- cubic PtInGa (F-43m): PET-OMat-S (machine-learned potential) (remark: without LO-TO splitting) top optical phonon 148 cm-1